Calculations on Zn5Al [P4/mmm, no. 123] with r2SCAN meta-GGA yield a states at the Fermi level of 0.25 per eV per atom.
With r2SCAN meta-GGA, we obtain for In3Ga [Imm2] a formation energy of 0.07 eV/atom.